Task: estimate the r²SCAN+U+rVV10 result for triclinic MoO6W(10-2) (P-1, triclinic).
Answer: specific surface energy 0.60 J/m^2